Calculated properties

According to GGA-PBE, K₂PtC₂ (No. 164) (under biaxial strain of -1% in the (0001) plane) has a conduction-band effective mass of 0.27 m0.

At the GGA-PBEsol level, Ge2STe (Cm) shows a conduction-band effective mass of 0.11 m0.

At the r²SCAN level, BeZnS₂ (No. 160) shows a conduction-band effective mass of 0.40 m0.

At the r²SCAN level, Cu2ScAlO4 (P-3m1) shows a conduction-band effective mass of 0.63 m0.